Simulation summary

1. orthorhombic Ag<sub>3</sub>Cu<sub>3</sub>Ga<sub>2</sub> in Pmmm, #47: PET-OMat-S (machine-learned potential) bulk modulus B<sub>0</sub> 99 GPa
2. orthorhombic Ru<sub>3</sub>Pd<sub>3</sub>Al<sub>5</sub>In in Cmm2, #35: PET-OMAD-S (machine-learned potential) lowest q = 0 optical phonon frequency ν<sub>opt</sub> (minus sign if imaginary) 70.84 1/cm
3. tetragonal AuGaSe<sub>2</sub> in P4<sub>2</sub>/m, #84: DFT-LDA (remark: doubtful: it relaxed to a cell whose proportions differ from the given one's by over 8%) calculated E<sub>g</sub>^dir 2.278 eV
4. Ir8Te5S7 in P1: PBE0-1/3 onset of the high-absorption region (α ≥ 10/μm) 2.289 eV, spectral reflectance at 589 nm 41.27 %, refractive index at a wavelength of 589 nm 4.585, extinction coefficient κ (λ = 589 nm) 0.185, refractive index at a wavelength of 193 nm 2.108, extinction coefficient κ (λ = 193 nm) 2.431
5. orthorhombic CuAgC<sub>4</sub>N<sub>6</sub> in Amm2, #38: rev-vdW-DF2 cell volume per atom 13.8 A^3/atom
6. HfTi5Ga4 in P4/m: SCAN density of electronic states g(E) within roughly 0.2 eV on either side of the Fermi level 1.045 states/eV per atom
7. rhombohedral SrCdS<sub>2</sub>O<sub>8</sub> in R-3, #148, constrained to the SrMgS<sub>2</sub>O<sub>8</sub> lattice: HSE (remark: doubtful) reciprocal of the direction-averaged inverse hole effective mass 2.768 m₀
8. orthorhombic TiTaCo<sub>4</sub>Ni<sub>2</sub> in Pmm2, #25: DFT-LDA (remark: doubtful) cell volume per atom 11.0 A^3/atom